Q: What does HSE06 give for the (Y_Hf–H_i) defect complex in ferroelectric orthorhombic hafnium oxide (charge -1, spin 1/2, about C1 symmetry, nucleus: H with 1 O at 1.53 Å, 2 Hf at 2.18 to 2.39 Å and 1 Y at 2.39 Å, part of the defect and with the most spin) (remark: this charge is never the stable one; the electron may be partly the host's own)?
A: The A_iso(¹H) is 781 MHz, the ¹H anisotropic hyperfine constant b (A∥ = a + 2b) is 7.84 MHz, the spin density integrated over the atom's Voronoi cell is 0.473 electrons, the local s-channel spin population (PAW-sphere projection) is 0.203 electrons and the integrated p spin density inside the atomic PAW sphere is 0.006 electrons.